DFT results

FrH (Pm-3m)
functional: r2SCAN+rVV10
crystal density: 6.35 g/cm^3
E_compound − E_competing phases: 10 meV/atom